First-principles data

Q: What does rev-vdW-DF2 give for Mo(321) with adsorbed CH3CCHC(C)O?
A: The shortest C–Mo bond length between adsorbate and surface is 2.09 Å, the shortest O–Mo bond length between adsorbate and surface is 2.07 Å, the shortest H–Mo bond length between adsorbate and surface is 2.12 Å, the longest intra-adsorbate C-C bond length is 1.54 Å and the carbon–oxygen bond length in the adsorbate is 1.39 Å.